W(110) (clean surface), surface W atom (bonded to 10 W, and to 2 C of the adsorbate; 0.1 Å above the adsorbate-free surface's top heavy atom) beside intact adsorbed Ru(EtCp)2, coverage 0.88 per nm²
functional: r2SCAN ΔSCF on r2SCAN+rVV10 geometries
remark: its lab check passed, but had no case like this; partly dissociated, with a bond stretched by over 18%
core-level W 4f7/2 binding energy (from the Fermi level, calibrated to one measured line): 31.28 eV
core-level W 4f7/2 binding-energy shift (relative to the substrate's own line): -0.11 eV
initial-state part of the W 4f7/2 shift (relative to the substrate's own line): 0.03 eV
final-state (screening) part of the W 4f7/2 shift (relative to the substrate's own line): -0.14 eV